[r2SCAN meta-GGA] InRhLu in Pnma, No. 62: mean Bader basin volume (Lu) = 15.4 Å³, mean Bader basin volume (Rh) = 24.7 Å³, mean Bader basin volume (In) = 20.7 Å³
[r2SCAN meta-GGA] Pt2WGe3 in Pmc2_1, No. 26: mean Bader basin volume (W) = 15.5 Å³, mean Bader basin volume (Pt) = 18.9 Å³, mean Bader basin volume (Ge) = 14.1 Å³
[r2SCAN meta-GGA] PbO2 in C2/m: mean Bader basin volume (Pb) = 14.3 Å³, mean Bader basin volume (O) = 14.9 Å³
[r2SCAN meta-GGA] IrRhW in P2_1/m, No. 11: mean Bader basin volume (W) = 13.2 Å³, mean Bader basin volume (Rh) = 14.1 Å³, mean Bader basin volume (Ir) = 16.1 Å³
[r2SCAN+rVV10] SnY6Te3Se2 in C2/m, No. 12: mean Bader basin volume (Y) = 16.9 Å³, mean Bader basin volume (Sn) = 40.5 Å³, mean Bader basin volume (Te) = 40.5 Å³, mean Bader basin volume (Se) = 32.7 Å³
[r2SCAN meta-GGA] Zn6Cu5 in Immm, No. 71: mean Bader basin volume (Cu) = 12.8 Å³, mean Bader basin volume (Zn) = 13.2 Å³
[r2SCAN meta-GGA] Bi2Ni3S2 in R-3m, No. 166: mean Bader basin volume (Ni) = 12.4 Å³, mean Bader basin volume (Bi) = 24.2 Å³, mean Bader basin volume (S) = 20.2 Å³
[r2SCAN meta-GGA] Au12Ag3Pt in P4/mmm, No. 123: mean Bader basin volume (Pt) = 17.4 Å³, mean Bader basin volume (Ag) = 15.1 Å³, mean Bader basin volume (Au) = 17.8 Å³